Computed values

ZrBrCl [P21/m] | r2SCAN+rVV10 | E_f -1.75 eV per atom
LiTlTe2 [I-42d] | DFT-PBE | E_f -0.45 eV per atom
CaBeSiO4 [P-1] | DFT (r2SCAN) | E_f -3.19 eV per atom
Li2LuBO4 [I-42m] | DFT (r2SCAN) | E_f -2.81 eV per atom
Na2Fe(O2)(PO4) [P2_1/m] | r2SCAN+U | E_f -1.97 eV per atom
YAuSn [P63mc] | DFT (r2SCAN) | E_f -0.91 eV per atom
ThFe2P2 [I4/mmm] | DFT-PBE | E_f -1.01 eV per atom
Mg2HgZnPo4 [Pmn2_1] | r2SCAN+rVV10 | E_f -0.42 eV per atom
Na3BaMnO5 [P1] | DFT (r2SCAN) | E_f -1.95 eV per atom
LiSbS2 [Cm] | rev-vdW-DF2 | E_f -0.72 eV per atom
Ra2LuNbO6 [Fm-3m] | DFT (r2SCAN) | E_f -3.34 eV per atom
Na2SO4 [Cmcm] | hybrid DFT (HSE06) | E_f -1.88 eV per atom; vs measured: formation enthalpy = -330.9 kcal/mol (III, 298 K)